cubic C1 Zr1 (No. 225), in shear on (001) along [110], other stresses relaxed by r²SCAN (remark: this method missed its lab check) => ideal shear strength (first peak of the true stress) 28.6 GPa, ratio of the ideal strength to the shear modulus 0.175
orthorhombic Si2 Zr1 (No. 63), C49 structure, axes c < a < b, in shear on (100) along [001], other stresses relaxed by GGA-PBEsol (remark: the same calculation in r2SCAN missed its lab check; in r2SCAN an instability sets in before the peak) => ideal shear strength (first peak of the true stress) 19.5 GPa
VAl3 (I4/mmm), D022 structure, in shear on (001) along [110], other stresses relaxed by GGA-PBEsol (remark: the same calculation in r2SCAN missed its lab check; in r2SCAN an instability sets in before the peak) => ideal shear strength (first peak of the true stress) 16.9 GPa